DFT results

A Cl$_{\mathrm{i}}$ center in Al$_{7}$BN$_{8}$ (No. 8) (ordered phase of the alloy) was studied in HSE06, where its shortest Cl–B separation, defect charge -3 equals 1.79 angstrom.
Within r2SCAN, the v$_{\mathrm{N}}$-O$_{\mathrm{N}}$ complex in beta-Si$_{3}$N$_{4}$ (No. 176) (3-fold Si-coordinated N site (mean distance 1.73 Å) and 3-fold Si-coordinated N site (mean distance 1.74 Å), total magnetic moment 1 μB for q = -1 and 0 μB for q = -2) is found to have a ΔQ (-1/-2) of 2.40 amu^½ Å and a maximum ionic displacement between the -1 and -2 charge states of 0.41 angstrom.
silicon nitride Si-N scission by OH⁻ with N(CH$_{3}$)$_{4}$⁺ (aqueous, cluster model SiH(OH)$_{2}$-NHSiH$_{3}$) (3 extra explicit H2O, [preassociated etchant] = 1 M, associative mechanism) was studied in ωB97M-V/C-PCM//B3LYP-D4 (remark: this method missed its lab check; the change with temperature is unreliable; ωB97M-V's Si-N barriers are far below those from measured etch rates), where its log10 of the per-bond transition state theory rate in s⁻¹ at 80 °C with 1 M preformed etchant complex equals 3.0.
The Ga$_{\mathrm{Ge}}$-As$_{\mathrm{Ge}}$ complex in rutile GeO$_{2}$ (No. 136) (charge state 0) was studied in r2SCAN (remark: such values missed their lab check), where its initial-state Ge 2p BE shift vs. pristine bulk (one atom at 4.3 Å from the defect center, lower-valued of 2 distinct environments there) equals -0.27 eV and its Ge 2p BE(defective) − BE(pristine), initial state only, single atom, higher-valued of 2 kinds of site at 4.3 Å from the defect centre equals 0.21 eV.
Within r2SCAN, Si substituting for Mo at the coincidence interface of tetragonal MoSi2(110) with O-terminated α-quartz SiO2(0001) (one antisite atom per 1.59 nm², matched at 9:7 surface cells, rotated by 19°, SiO2 strained by 4.4% and 4%) (remark: not checked against measurements; an idealized interface, with no sites tried inside the SiO2; the partner has distorted) is found to have a solute binding energy at the most stable site relative to a substitutional site in bulk MoSi$_{2}$, negative if bound of -6.26 eV.
Diffusion of interstitial Ni in MoC (No. 187) was studied in r2SCAN, where its Bader charge on Ni in the most stable configuration equals -0.18 e, its magnetic moment of the nickel atom in the minimum-energy configuration equals 0 μ_B, its relaxation volume in the lowest-energy state equals 13.1 Å3, its minimum Ni-C distance in the ground state equals 1.83 angstrom and its minimum Ni-Mo distance in the ground state equals 2.32 angstrom.
Within r2SCAN+rVV10, the reaction F* + BF2* → BF3 (ligand's removal by a reducing agent's fragment; following BF3 → BF2* + F*; the grafted B is bonded to two Co of the surface) on adsorbate-free Co(0001) (surface supercell of 0.84 nm²) is found to have a zero-point energy correction to the activation energy of -0.02 eV and a change in zero-point energy on reaction to the separated products of 0.05 eV.
Within rev-vdW-DF2, the reaction Hf(N(CH3)2)3(Cp)* → Hf(N(CH3)2)2(Cp)* + N(CH3)2* on Hf/N-terminated HfN(100) (remark: this method missed its lab check; only an estimate, as no saddle converged) is found to have a forward barrier E$_{a}$,fwd, referenced to the adsorbed reactant of 0.02 eV and an E$_{TS}$ − E(gas-phase reactant) of -2.32 eV.
The Mn$_{\mathrm{Ga}}$-Al$_{\mathrm{Ga}}$ complex in GaN (charge +1, spin 3/2, about C1 symmetry, nucleus: Ga with 4 N at 1.93 to 1.95 Å, 3.24 Å from the atom with the most spin) was studied in PBEsol on HSE06 geometries, where its ⁶⁹Ga nuclear quadrupole coupling eQV_zz/h equals 7.73 MHz and its Voronoi spin population of the atom equals 0.018 electrons.
diffusion of the pair of substitutional Al and a vacancy on Ta sites along the (11-21) twin boundary in WC-type TaN was studied in PBEsol (remark: not checked against measurements), where its E$_{m}$ along [1-100] equals 3.01 eV and its E$_{m}$ along [11-2-6] equals 3.01 eV.
The Ta$_{\mathrm{Mo}}$-O$_{\mathrm{S}}$ complex in molybdenite (MoS$_{2}$) (No. 194) (2H polytype, at the measured lattice, charge -1, atom: O with 1 Ta at 2.06 Å and 2 Mo at 2.08 Å, part of the defect) was studied in r2SCAN, where its ground-state Bader charge of O equals -1.09 e.
Within r2SCAN+rVV10, the band of the symmetric C-H stretch of CH3 bonded to Ga (2 modes per cell) at the reacting site before the step O-GaMe2* + H2O → O-GaMe(OH)* + CH4 (earlier: GaMe3 binds at O-H and loses Me as CH4) on amorphous InGaZnO4 with 6.9 OH per nm² (1.2 nm² cell) (remark: one small patch, and a learned potential made the glass) is found to have an avg. bond length (stretching bonds) of 1.094 angstrom and an axial component of the bond's Cartesian interatomic force constant of 30.2 eV/Å².